{"formula": "Ga2SeS", "case": "sheet", "xc": "PBEsol", "remark": "doubtful", "EA [eV]": 3.7}
{"formula": "SnPtTe4", "sg": "P2/m", "xc": "r2SCAN", "density of states N(E) averaged over approximately E_F ± 0.4 eV [states/eV per atom]": 0.362}